{"formula": "thermal ALD of TaN on N-terminated ε-TaN(10-11) from Ta(CH3)3Cl2, then NH3, then H2", "case": "doses: 10 Pa for 2 s then 100 Pa for 10 s then 100 Pa for 10 s, with 5 s purges", "xc": "a mean-field microkinetic model on optB88-vdW//rev-vdW-DF2 (worse than guessing on published processes)", "remark": "this model missed its lab check; the model lacks some of a nitride's states, so a lack of growth may be false; growth from the precursor alone may be false; the model has no sink for the precursor's carbon, so any that stays limits growth; self-limited growth, off the film's composition", "net N growth per cycle (300 °C) [atoms/nm²]": 1.3, "net Ta growth per cycle (300 °C) [atoms/nm²]": 0.80}
{"formula": "thermal ALD of TiN on N/Ti-terminated TiN(100) from Ti(CH3)2Cp2, then N2H4", "case": "doses: 10 Pa for 2 s then 100 Pa for 10 s, with 5 s purges", "xc": "a mean-field microkinetic model on optB88-vdW//rev-vdW-DF2 (worse than guessing on published processes)", "remark": "this model missed its lab check; the model lacks some of a nitride's states, so a lack of growth may be false; the model has no sink for the precursor's carbon, so any that stays limits growth; no growth of TiN, with solid C favoured; that may be false, as this functional puts deposition too far uphill", "net N growth per cycle (200 °C) [atoms/nm²]": 0.00, "net Ti growth per cycle (200 °C) [atoms/nm²]": 0.00}